Computed values

| Formula | Space group | Method | Result |
|---|---|---|---|
| Ti3Ga4 | I4/mmm | r2SCAN | volume 16 Å3/atom |
| tetragonal CdZnTe₂ | I4̄2d | G0W0 with spin-orbit coupling | computed energy gap 1.8 eV |